Calculated properties

Compound  Space group  System  Functional  Remark  Result
OH-terminated amorphous SiO₂ (4.1 OH nm⁻²)  -  reaction O-H* + (O)2Ta(NMe2)3* → (O)3Ta(NMe2)2* + HNMe2 (later ligand exchange; following O-H* + Ta(NMe2)5 → O-Ta(NMe2)4* + HNMe2 and then O-H* + O-Ta(NMe2)4* → (O)2Ta(NMe2)3* + HNMe2; the grafted Ta is bonded to two O of the surface), periodic cell with a 1.45 nm² cross section  r2SCAN+rVV10  one patch of a glass that a learned potential made  length of the new Ta-O bond in the product 2.05 Å
organosilicate glass (SiCOH) with CH2 as a quarter of its bridges (modelled as Si32C16O48H32)  -  reaction Si-C + H2S → Si-SH + H-C of one molecule with one Si-C bond, at one 1.85 Å bond picked as typical, with the attacked Si bonded to 2 O and 2 C, and the leaving C to 2 H and 2 Si at angles of 110°, 110° and 111° to the bond  r2SCAN+rVV10  barely checked against measurements; the glass is a bond-switching model; probably about 0.2 eV too low, to judge by coupled cluster on molecules  transition-state energy (relative to the free gas and the empty glass) 2.19 eV; activation barrier (from the molecule's lowest state beside the bond) 2.78 eV
added Zn atom in a-Ta₃N₅  -  EF = (E_VBM + E_CBM)/2  r2SCAN+rVV10 on r2SCAN geometries  not checked against measurements; a learned potential made the glass  most stable charge state 2 e
hydroxylated anatase TiO2(001), with 4.7 terminal OH per nm²  -  Br atom (bonded to Hf, and to Ti of the surface; one of 4 alike) of intact adsorbed HfBr4, coverage 0.78 per nm²  HSE06 ΔSCF on r2SCAN+rVV10 geometries  not checked against measurements; the real surface's full reconstruction is left out  core-level Br 3d5/2 binding-energy shift (relative to Br bonded to Hf in gaseous HfBr4) -1.99 eV
clean Si(001)-(2×1) surface  -  band of the antisymmetric N-H stretch of NH2 bonded to Ge (one mode per cell) at the reacting site after the step NH3(g) → NH2* + H* (at neighbouring atoms of two dimers in one row (bare Ge and bare Ge)), lateral cell size 2.4 nm²  rev-vdW-DF2  the product may have lower forms  harmonic wavenumber 3439 cm-1
Pt at the coincidence interface between Cu(111) and bilayer graphene  -  one solute atom in 0.66 nm², cells matched 12:13 at the surfaces, in-plane twist 16.1°, graphene strains -1.5% and -1.5%  RPBE+D4  not checked against measurements; an idealized interface, with no sites tried inside the graphene  segregation energy from a substitutional site in bulk Cu (negative if bound) (most stable site) -0.27 eV
beta-trisilicon tetranitride  -  vanadium on the silicon site, charge -2, spin 3/2, about Cs symmetry, nucleus: Si with 4 N at 1.64 to 1.75 Å, 3.14 Å from the atom with the most spin  HSE06  the isotropic part lacks core polarization  principal ²⁹Si hyperfine value (smallest in size) -5.59 MHz; principal ²⁹Si hyperfine value (middle in size) -6.71 MHz; principal ²⁹Si hyperfine value (largest in size) -7.35 MHz
bixbyite diindium trioxide  -  zinc–aluminum defect pair (Zn_In–Al_In), charge 0, spin 1/2, on the In site with 6 O at a mean 2.18 Å and the In site with 6 O at a mean 2.19 Å, about C1 symmetry, nucleus: Al with 6 O at 1.91 to 2.02 Å, part of the defect, 1.99 Å from the atom with the most spin  PBEsol on HSE06 geometries  a lower, rearranged state exists  quadrupole coupling eQVzz/h of ²⁷Al 4.41 MHz; net spin on the atom (in its Voronoi cell) -0.007 electrons
tetragonal strontium titanium trioxide  -  ruthenium on the titanium site, charge +1, spin 3/2, about C1 symmetry, nucleus: Ti with 6 O at 1.87 to 2.04 Å, 3.93 Å from the atom with the most spin, mean of 3 alike  r2SCAN on HSE06 geometries  some of the distortion may be the host's own  net spin on the atom (in its Voronoi cell) 0.004 electrons
diamond(100)-(2×1), with one H on each dimer atom, after replacing 4.0 H per nm² by Br  -  reaction H(surface) + 1/2 Br2(g) → Br(surface) + 1/2 H2(g), lateral cell area of 1.01 nm²  r2SCAN+rVV10  this method missed its lab check on metals  mean reaction energy (from zero up to this coverage) 0.04 eV
monoclinic hafnium(IV) oxide  P2₁/c  tungsten–magnesium defect pair (W_Hf–Mg_Hf), charge +1, spin 1/2, about C1 symmetry, nucleus: O with 1 Mg at 2.16 Å and 2 Hf at 2.17 to 2.24 Å, with the most spin  PBEsol on HSE06 geometries  this charge is never the stable one  isotropic ¹⁷O hyperfine coupling a -20.1 MHz; axial ¹⁷O hyperfine coupling b (A∥ = a + 2b) -88.3 MHz; quadrupole coupling eQVzz/h of ¹⁷O -9.73 MHz; net spin on the atom (in its Voronoi cell) 0.611 electrons
amorphous InGaZnO4 with 6.9 OH per nm²  -  band of the O-H stretch of OH bonded to Ga (one mode per cell) at the reacting site after the step O-SiH2(NHtBu)* + H2O → O-SiH2(OH)* + tBuNH2 (earlier: SiH2(NHtBu)2 binds at O-H and loses NHtBu as tBuNH2), 1.2 nm² cell  rev-vdW-DF2  such values missed their lab check in r2SCAN+rVV10; one small patch, and a learned potential made the glass; the product may have lower forms  harmonic wavenumber 3659 cm-1
TaN(100) (cubic, clean, distorted)  -  Sn atom (bonded to 4 N, and to N of the surface) of intact adsorbed Sn(NMe2)4, coverage = 0.65/nm2  r2SCAN ΔSCF on r2SCAN+rVV10 geometries  not checked against measurements; the thin slab distorts; the surface is metastable, as it has a lower form; the slab is probably too thin, so it may be 0.4 eV off; at best metastable, as a reacted form is lower  core-level Sn 3d5/2 binding-energy shift (relative to Sn bonded to 4 N in gaseous Sn(NMe2)4, after adding the adsorbate-free surface's work function) -1.47 eV; initial-state part of the Sn 3d5/2 shift (relative to Sn bonded to 4 N in gaseous Sn(NMe2)4, after adding the adsorbate-free surface's work function) 0.98 eV; final-state (screening) part of the Sn 3d5/2 shift (relative to Sn bonded to 4 N in gaseous Sn(NMe2)4, after adding the adsorbate-free surface's work function) -2.45 eV
reaction Ti(cyclo[CCHCHCHCH])(Cp)* → Ti(Cp)* + cyclo[CCHCHCHCH]* on N/Ti-terminated TiN(100)  -  -  rev-vdW-DF2  this method missed its lab check  activation barrier from the adsorbed reactant 1.69 eV
tetragonal (P42/nmc) Hf0.5Zr0.5O2 with Si on 3.12% of the cation sites and Ce on 3.12% of the cation sites  -  stress-free, one quasi-random Hf15Zr15SiCeO64 cell  r2SCAN+rVV10  the tetragonal cell is distorted, and is tetragonal only on average  effective coordination number of Ce 7.7; mean bond length of Ce 2.309 Å; effective coordination number of O 3.1; mean bond length of O 2.109 Å
thermal ALD of Ir on Ir(111) from IrH(PF3)4, then O2, then H2  -  doses: 10 Pa for 2 s then 100 Pa for 10 s then 100 Pa for 10 s, with 5 s purges  a mean-field microkinetic model on r2SCAN+rVV10//rev-vdW-DF2 (worse than guessing on published processes)  this model missed its lab check; self-limited growth; not yet steady  net Ir growth per cycle (100 °C) 1.2 atoms/nm²